Compound; Symmetry; Method; Formation energy from the elements [eV per atom]
KLaTi2O6; P4/mmm; DFT (PBEsol); -3.19